DFT results

Compound & Symmetry & System & Method & Remark & Result \\
\hline
LiHfPd & No. 107 & H_i center & DFT (r2SCAN) & - & binding energy of one added H atom 0.77 eV; volume that one added H atom takes up 2.7 Å³; change of the cell's net moment with one H atom added 0.00 μB \\
Ca2Pd4Zn3 & Cmce & interstitial H & DFT (r2SCAN) & - & binding energy of one added H atom -0.07 eV; volume that one added H atom takes up 5.4 Å³; change of the cell's net moment with one H atom added 0.00 μB \\
TaMoC2 & P63/mmc & interstitial H & DFT (r2SCAN) & - & binding energy of one added H atom -1.94 eV; volume that one added H atom takes up 2.5 Å³; change of the cell's net moment with one H atom added 0.00 μB \\
Fe3Pd4 & No. 12 & H_i center & DFT (r2SCAN) & - & binding energy of one added H atom -0.16 eV; volume that one added H atom takes up 2.3 Å³; change of the cell's net moment with one H atom added -0.16 μB; net moment lost on adding one H atom 0.16 μB \\
Ni4GeP & No. 62 & H_i center & DFT (r2SCAN) & - & binding energy of one added H atom -1.02 eV; volume that one added H atom takes up 3.3 Å³; change of the cell's net moment with one H atom added 0.00 μB \\
Na3Pd4Ge4 & I-43m & interstitial H & DFT (r2SCAN) & in a cell of 11 atoms & binding energy of one added H atom -0.56 eV; volume that one added H atom takes up 2.3 Å³ \\
Pr6Y17Mg4Pt7 & P63mc & interstitial H & DFT-PBEsol & 4f moments left out & binding energy of one added H atom 0.91 eV; volume that one added H atom takes up 4.4 Å³; change of the cell's net moment with one H atom added 0.00 μB \\
HfCo5 & No. 216 & H_i center & DFT (r2SCAN) & - & binding energy of one added H atom -0.25 eV; volume that one added H atom takes up 2.9 Å³; change of the cell's net moment with one H atom added -0.28 μB; net moment lost on adding one H atom 0.28 μB \\
ScNb3Mo2N6 & No. 174 & H_i center & DFT (r2SCAN) & - & binding energy of one added H atom -0.96 eV; volume that one added H atom takes up 2.5 Å³; change of the cell's net moment with one H atom added 0.00 μB \\
TiNiB2 & No. 63 & H_i center & DFT (r2SCAN) & - & binding energy of one added H atom -1.04 eV; volume that one added H atom takes up 1.8 Å³; change of the cell's net moment with one H atom added 0.00 μB \\
HfRuIrIn & No. 131 & H_i center & DFT (r2SCAN) & - & binding energy of one added H atom -0.32 eV; volume that one added H atom takes up 3.0 Å³; change of the cell's net moment with one H atom added 0.00 μB \\
Na6Ba3Zr26N39 & No. 143 & H_i center & DFT (r2SCAN) & - & binding energy of one added H atom 2.10 eV; volume that one added H atom takes up -1.2 Å³; change of the cell's net moment with one H atom added 0.00 μB \\
CoCuAl2 & No. 123 & H_i center & DFT (r2SCAN) & in a cell of 32 atoms & binding energy of one added H atom -0.76 eV; volume that one added H atom takes up 2.5 Å³ \\
Cr11FeSi24 & No. 21 & H_i center & DFT (r2SCAN) & - & binding energy of one added H atom -1.86 eV; volume that one added H atom takes up 3.2 Å³; change of the cell's net moment with one H atom added 1 μB \\
Sc6V24C25 & No. 8 & H_i center & DFT (r2SCAN) & - & binding energy of one added H atom 0.46 eV; volume that one added H atom takes up 0.3 Å³; change of the cell's net moment with one H atom added 0.00 μB \\
Ni2GaSi3 & No. 224 & H_i center & DFT (r2SCAN) & in a cell of 12 atoms & binding energy of one added H atom -1.46 eV; volume that one added H atom takes up 4.1 Å³ \\
NbMo5Si2 & No. 115 & H_i center & DFT (r2SCAN) & - & binding energy of one added H atom -0.78 eV; volume that one added H atom takes up 3.7 Å³; change of the cell's net moment with one H atom added 0.00 μB \\
Ti4TaN5 & No. 87 & H_i center & DFT (r2SCAN) & - & binding energy of one added H atom -2.23 eV; volume that one added H atom takes up 3.1 Å³; change of the cell's net moment with one H atom added 0.00 μB \\
LaOs4B4 & P42/n & interstitial H & DFT (r2SCAN) & - & binding energy of one added H atom -0.15 eV; volume that one added H atom takes up 2.0 Å³; change of the cell's net moment with one H atom added 0.00 μB \\
L10 PdHg & - & H_i center & DFT (r2SCAN) & - & binding energy of one added H atom -0.57 eV; volume that one added H atom takes up 4.7 Å³; change of the cell's net moment with one H atom added 0.00 μB \\
TiTaWC3 & No. 156 & H_i center & DFT (r2SCAN) & - & binding energy of one added H atom -1.39 eV; volume that one added H atom takes up 3.1 Å³; change of the cell's net moment with one H atom added 0.00 μB \\
Pd3AgSn4 & P63/mmc & interstitial H & DFT (r2SCAN) & - & binding energy of one added H atom -0.54 eV; volume that one added H atom takes up 0.7 Å³; change of the cell's net moment with one H atom added 0.00 μB \\
FeNiSi2 & P21 & interstitial H & DFT (r2SCAN) & - & binding energy of one added H atom -0.94 eV; volume that one added H atom takes up 1.3 Å³; change of the cell's net moment with one H atom added 0.00 μB \\
Mn2Fe3Ge3 & No. 63 & H_i center & DFT (r2SCAN) & - & binding energy of one added H atom -0.14 eV; volume that one added H atom takes up -2.5 Å³; change of the cell's net moment with one H atom added -1.13 μB; net moment lost on adding one H atom 1.13 μB \\
TiRuIrGa & No. 216 & H_i center & DFT (r2SCAN) & - & binding energy of one added H atom -1.39 eV; volume that one added H atom takes up 4.5 Å³; change of the cell's net moment with one H atom added 0.74 μB \\
La4Os12Ir3As49 & No. 148 & H_i center & DFT-PBEsol & - & binding energy of one added H atom -0.89 eV; volume that one added H atom takes up 4.6 Å³; change of the cell's net moment with one H atom added 0.00 μB \\
NbPt3 & Pmmn & interstitial H & DFT (r2SCAN) & - & binding energy of one added H atom -0.62 eV; volume that one added H atom takes up 3.0 Å³; change of the cell's net moment with one H atom added 0.00 μB \\
Yb6Cu22Zn & No. 71 & H_i center & DFT (r2SCAN) & - & binding energy of one added H atom 1.10 eV; volume that one added H atom takes up -3.1 Å³; change of the cell's net moment with one H atom added 0.00 μB \\
Fe7Rh6 & No. 148 & H_i center & DFT (r2SCAN) & in a cell of 26 atoms & binding energy of one added H atom -0.59 eV; volume that one added H atom takes up 2.7 Å³ \\
ZnInSbTe & Pmn21 & interstitial H & r2SCAN+rVV10 & sensitive to the k-mesh & binding energy of one added H atom -1.70 eV \\
ε-Cu3Sn & No. 59 & H_i center & DFT (r2SCAN) & - & binding energy of one added H atom -0.79 eV; volume that one added H atom takes up 4.1 Å³; change of the cell's net moment with one H atom added 0.00 μB \\
CsCl-type PdIn & - & H_i center & DFT (r2SCAN) & - & binding energy of one added H atom -0.84 eV; volume that one added H atom takes up 4.7 Å³ \\